Simulation summary

We ran TASK on the (100) surface of CdHgTe2 (space group Pnma) (11.6 Å film) and found that its electron affinity χ is 3.8 eV.
We ran optB88-vdW on a thin (110)-oriented layer of ordered AlP$_{0.5}$As$_{0.5}$ (~8 Å thick, outermost As replaced by Sb) and found that its electron affinity χ is 4.4 eV.